Computed values

formula	symmetry	case	functional	density of states within about 0.4 eV of the Fermi level [states/eV per atom]
Rh6PtGa	C2/m	neutral Ga_{Pt}, supercell size: 32 atoms	vdW-DF3-opt2	1.164